Simulation summary

Ga₂InAlAs₄ (Pm, no. 6), superlattice with 1/1 periodicity
functional: DFT-HSE06
average distance from In to its 4 nearest neighbors: 2.589 Å
average distance from Al to its 4 nearest neighbors: 2.470 Å

La2Ni4InPb (P2/m), 2 + 2 superlattice
functional: DFT-r2SCAN
average distance from In to its 4 nearest neighbors: 2.673 Å
average distance from Pb to its 4 nearest neighbors: 2.708 Å